DFT results

Crystal	Symmetry	Method	Real part of the relative permittivity at 633 nm	Imaginary part of the dielectric constant at a wavelength of 633 nm
cubic Rb4NaCd3F12	Im-3m	r2SCAN	1.8	0.81
tetragonal NbZnAl2	I-4m2	r2SCAN	9.8	15
Mg4Ir2AlSi	P-6m2	r2SCAN	3.5	11
B2 YIr	Pm-3m	r2SCAN	-10	10